Computed values

r2SCAN ΔSCF on r2SCAN+rVV10 geometries gives a surface Ru atom (bonded to 9 Ru, and to O and C of the adsorbate; 1.2 Å below the adsorbate-free surface's top heavy atom; one of 2 alike) beside the adsorbed product of the step Ru(dmbd)(CO)3 → C9H9O3Ru* + H* (Ru(dmbd)(CO)3 dissociates at a C-H bond of one of the diene's methyls; dmbd = 2,3-dimethylbutadiene) on Ru(0001)-(2×2) with 0.25 ML of O in hcp sites (at a coverage of 0.99/nm²) (remark: its lab check passed, but had no case like this; the product may have lower forms) a Ru 3d5/2 core-level binding energy (CLBE, Fermi-level reference, aligned to one measured peak) of 279.85 eV, a binding energy offset of the ruthenium 3d5/2 photoemission peak from the substrate's own peak of -0.15 eV, an initial-state component of the Ru 3d5/2 binding energy shift with respect to the substrate line of -0.13 eV and a ΔBE_final(Ru 3d5/2) vs. substrate peak of -0.02 eV.